Computed values

compound, symmetry, case, functional, result
La2Sr2O5, Cmcm, (130) surface, the study of adsorption in HSE06 (starting from r²SCAN's structures), energy of fluorine adsorption with the Heyd–Scuseria–Ernzerhof (HSE06) functional 0.204 eV
Ni16ZrSi15O48, P1, -, r²SCAN+U, atomic volume 10 Å³ per atom
ordered BeSiAs0.5P1.5, C2, -, HSEsol, calculated smallest valence-to-conduction band separation at the same k-point 1.66 eV; ρ 2.98 g/cm3; energy relative to the most stable decomposition products 4 meV/atom
Sn5Pd5Nd3, C2/m, -, r²SCAN, atomic volume 22 Å³ per atom
SrTl2O4, Pnma, -, HSE06, calculated band gap Eg 1.2 eV
BiSb, R3m, -, r²SCAN+D4, interlayer sliding barrier 11.72 meV/Å²; interlayer slip barrier (harder-to-shear interface if there are two) 11.72 meV/Å²
wurtzite-derived TiZnN2, -, -, HSE06, calculated smallest valence-to-conduction band separation at the same k-point 3.97 eV
Cu2CoTeO6, I212121, (101) surface, r²SCAN+U, surface energy 1.0 J/m2